First-principles data

compound; system; theory; remark; quadrupole coupling C_Q of ⁶⁷Zn [MHz]
amorphous InGaZnO4 (cooled at 270 K/ps); Zn atom (bonded to 4 O at 1.91 to 2.09 Å), defect-free, quenched sample 5; r2SCAN with semicore states; "such values missed their lab check; a learned potential made the glass"; 25.9